| formula | symmetry | experiment | functional | remark | formation energy [eV/atom] |
|---|---|---|---|---|---|
| Y$_{2}$TiAlC | P4/mmm | - | r2SCAN meta-GGA | - | -0.52 |
| Y$_{2}$GaAg | Fm-3m | - | HSE06 hybrid DFT | - | -0.55 |
| LaInTe | P4/nmm | - | PET-OMat-S (machine-learned potential) | - | -1.02 |
| Bi$_{2}$Se$_{2}$Te | Immm | Bi2Se2Te (R-3m): formation enthalpy = -128 kJ/mol | DFT-LDA | - | -0.15 |
| Ag$_{2}$TeF$_{6}$ | P-31m | - | HSE06 hybrid DFT | - | -1.64 |
| BaAg$_{2}$SiSe$_{2}$S$_{2}$ | Fmm2 | - | MS1 | - | -0.88 |
| PtAu$_{2}$In | P4/mmm | - | r2SCAN meta-GGA | - | -0.23 |
| SnPbGe2Si8 | P1 | - | DFT (PBEsol) | - | 0.12 |
| CsBrF$_{6}$ | R-3m | - | HSE06 hybrid DFT | - | -1.45 |
| Sr$_{2}$AlO$_{3}$H | I4mm | - | MACE-MPA-0 (machine-learned potential) | - | -2.51 |
| SrLaGa$_{2}$ | Amm2 | - | HSE06 hybrid DFT | doubtful: it includes the strain energy of another functional's geometry | -0.52 |
| Ga$_{6}$AlAs$_{7}$ | I-4m2 | - | PET-OMat-S (machine-learned potential) | - | -0.35 |
| CaPdGa$_{2}$Ge | I4mm | - | DFT (PBEsol) | - | -0.63 |
| CuZrSn | P6$_{3}$mc | - | TM | doubtful: it includes the strain energy of another functional's geometry | -0.50 |
| Ti2NbMoN2 | Imm2 | - | TM | doubtful: it includes the strain energy of another functional's geometry | -0.98 |
| K$_{3}$ScNb$_{2}$O$_{8}$ | P-3m1 | - | MACE-MPA-0 (machine-learned potential) | - | -2.70 |
| Sc$_{3}$Ti$_{3}$W$_{2}$Zn$_{4}$ | I4/mmm | - | DFT (PBEsol) | - | -0.11 |
| Pd$_{3}$PtAg$_{4}$ | C222 | - | RPA@r²SCAN | - | -0.05 |
| ordered In$_{0.25}$Ga$_{0.25}$Al$_{0.5}$N | P-42m | - | DFT (PBEsol) | - | -0.86 |
| InBiTe$_{2}$ | R-3m | - | AM05 | doubtful: it includes the strain energy of another functional's geometry | -0.23 |
| Ti$_{5}$Cu | Cmmm | - | PET-OMAD-S (machine-learned potential) | doubtful: it relaxed to a cell whose proportions differ from the given one's by over 8% | 0.00 |
| ordered KMgP$_{0.5}$As$_{0.5}$ | P4mm | - | PET-MAD-S 1.6 (machine-learned potential) | - | -0.84 |
| TiMoGeSi$_{3}$ | C2 | - | HSE06 hybrid DFT | doubtful: it includes the strain energy of another functional's geometry | -0.45 |
| TiGeSi | Cmmm | - | DFT (PBEsol) | - | -0.39 |
| NbFeNiSi$_{2}$ | I-4m2 | - | RPA@r²SCAN | - | -0.38 |
| CdHg$_{2}$Te$_{3}$ | P3m1 | - | TM | - | -0.15 |
| La$_{2}$Co$_{2}$Al | Immm | - | MACE-MPA-0 (machine-learned potential) | doubtful: it relaxed to a cell whose proportions differ from the given one's by over 8% | -0.27 |
| As$_{4}$Se$_{3}$SBr$_{4}$ | Cm | - | SCAN | doubtful: it includes the strain energy of another functional's geometry | -0.37 |
| CoPt | Pmma | CoPt (P4/mmm): formation enthalpy = -26.8 kJ/mol, or -0.139 eV/atom (ordered) | RPA@PBEsol | doubtful: it includes the strain energy of another functional's geometry | -0.16 |
| Ag$_{2}$CuSnS$_{4}$ | I-4 | - | SevenNet-l3i5 (machine-learned potential) | - | -0.23 |
| Ge5Si7 | P3m1 | - | DFT-LDA | - | 0.02 |
| NiAsS | Pmn2$_{1}$ | - | DFT-LDA | - | -0.48 |